Relaxed structures from a DFT study of the reaction NiCp(NO)* → Ni(NO)* + (Cp)* on Ni-terminated δ-Ni2Si(100) (axes b < a < c) precovered with 2.9 N(CH3)2 per nm²

They can include metastable forms and reference structures, such as a clean host or a free molecule. Learned potentials proposed many of the starting structures, and made any amorphous part.

A slab (C6H18N3Ni48Si24), relaxed in rev-vdW-DF2 with the first 32 atoms held:
99
Lattice="10.2355 0 0 -0.551 10.2207 0 0 0 25" pbc="T T F"
Ni 0.311 1.679 6
Ni 7.85 4.234 6
Ni 5.154 6.789 6
Ni 2.457 9.344 6
Ni 4.737 0.949 6.646
Ni 2.041 3.504 6.646
Ni 9.58 6.059 6.646
Ni 6.883 8.614 6.646
Si 9.008 0.055 6.872
Si 6.311 2.61 6.872
Si 3.615 5.165 6.872
Si 0.918 7.72 6.872
Si 2.542 1.332 7.232
Si -0.155 3.887 7.232
Si 7.384 6.443 7.232
Si 4.687 8.998 7.232
Ni 8.507 2.226 7.459
Ni 5.81 4.782 7.459
Ni 3.114 7.337 7.459
Ni 0.417 9.892 7.459
Ni 6.777 0.401 8.104
Ni 4.081 2.956 8.104
Ni 1.384 5.511 8.104
Ni 8.923 8.067 8.104
Ni 0.762 2.154 8.508
Ni 8.3 4.709 8.508
Ni 5.604 7.264 8.508
Ni 2.907 9.819 8.508
Ni 9.268 0.329 9.154
Ni 6.571 2.884 9.154
Ni 3.874 5.439 9.154
Ni 1.178 7.994 9.154
Si 4.992 1.225 9.326
Si 2.291 3.773 9.334
Si 9.83 6.319 9.366
Si 7.144 8.874 9.362
Si 0.659 10.165 9.728
Si 8.743 2.486 9.774
Si 6.061 5.03 9.783
Si 3.353 7.589 9.773
Ni 2.787 1.589 9.92
Ni 4.928 9.249 9.912
Ni 0.073 4.129 9.989
Ni 7.633 6.695 9.971
Ni 7.176 0.85 10.502
Ni 4.527 3.432 10.543
Ni 1.8 5.928 10.517
Ni 9.389 8.552 10.576
Ni 5.225 6.842 10.992
Ni 0.353 1.629 11.091
Ni 7.905 4.33 11.062
Ni 2.377 9.38 11.06
Ni 4.702 0.884 11.553
Ni 1.958 3.453 11.559
Ni 9.55 6.058 11.645
Ni 6.9 8.526 11.627
Si 8.947 0.022 11.998
Si 0.9 7.682 11.988
Si 3.548 5.061 12.127
Si 2.517 1.27 12.236
Ni 8.468 2.228 12.16
Si 6.223 2.519 12.18
Ni 3.117 7.296 12.158
Si 4.685 8.97 12.228
Ni 5.75 4.746 12.252
Si 10.007 3.907 12.449
Si 7.438 6.448 12.458
Ni 0.386 9.884 12.629
Ni 6.766 0.357 12.846
Ni 4.02 2.875 12.853
Ni 1.439 5.499 12.891
Ni 9.011 8.142 13.026
N 6.52 5.671 13.886
H 5.128 7.27 14.072
N 0.436 4.349 14.177
H 1.456 2.482 14.265
H 7.848 4.055 14.281
N -0.251 9.19 14.382
H 1.445 7.927 14.637
H 8.973 0.393 14.665
H 9.49 6.05 14.678
C 5.633 6.524 14.694
C 7.076 4.648 14.786
C 1.122 3.283 14.932
H 6.267 3.963 15.094
C -0.127 5.284 15.165
H 4.861 5.896 15.172
C 0.825 8.632 15.21
C 9.182 10.069 15.243
H 2.002 3.692 15.458
H 6.215 7.043 15.477
H 1.481 9.441 15.587
H 0.428 2.859 15.68
H 7.489 5.125 15.69
H 0.699 5.785 15.695
H 0.145 0.585 15.756
H 9.516 4.736 15.918
H 8.668 9.475 16.024
H 0.403 8.106 16.088
